DFT results

DFT (r2SCAN) run on orthorhombic Ag3Ge2 (Pmma, #51) finished: magnetization M = 0.00 μB/atom
DFT (r2SCAN) run on ScGa5As (I-4m2) finished: magnetization M = 0.00 μB/atom